Task: estimate the HSE06 on r2SCAN geometries result for an O atom (neighbours Ga at 1.80 Å (which has 3 O), Zn at 1.98 Å (4 O), In at 2.20 Å (4 O); 2.89 Å from the defect) at an O vacancy holding one H (charge 0; as H on metal; the missing O was bonded to 1 In, 2 Ga and 1 Zn; nearest metals Ga at 1.8 Å, In at 2.5 Å, Ga at 2.6 Å, Zn at 2.6 Å and Zn at 3.3 Å) in low-density a-InGaZnO4 (ρ = 5.53 g/cm³) (remark: not checked against measurements; a learned potential made the glass; it may ionize in a larger cell; this form is never the stable one in HSE06).
Answer: Fermi contact coupling A_iso of ¹⁷O -46.0 MHz, smallest-magnitude ¹⁷O A-tensor principal component -35.3 MHz, oxygen-17 principal hyperfine parameter A of intermediate magnitude -35.4 MHz and largest-magnitude principal value of the ¹⁷O hyperfine tensor -67.2 MHz